At the r2SCAN0 level, Cs2Hf3O6(O2) (P21/m) shows an εs of 9.1.

At the DFT-r2SCAN level, MgB2C (Cmmm) shows a formation energy from the elements of -0.04 eV/atom.

According to DFT-r2SCAN, the (013) surface of Ge1 O1 S1 (I2₁2₁2₁) (remark: perhaps lowered by a distortion) has a surface energy per unit area of 0.84 J m⁻².

According to DFT-r2SCAN, the (201) surface of Al3 Te5 (Pnnm) has a surface energy per unit area of 0.30 J m⁻².